optB86b-vdW run on PtSSe(S-Pt-Se)/SnS2 in AbC AbC stacking, PtSSe on top and its atoms listed from the bottom, stacking sequence read from the bottom up, capital letters denote anions, lattice-matched by strain (remark: not checked against measurements) finished: E_VBM − E_vac (top side) = -5.486 eV, E_CBM − E_vac (top side) = -4.769 eV
PW6B95-D3(BJ)//ωB97X-D3(BJ) run on the gas-phase ligand exchange Co(tmeda)Cl2 + AlH(CH3)2 → CoH(tmeda)Cl + Al(CH3)2Cl, tmeda: tetramethylethylenediamine (remark: not checked against measurements) finished: enthalpy change of the reaction at 298 K = 12.3 kJ mol⁻¹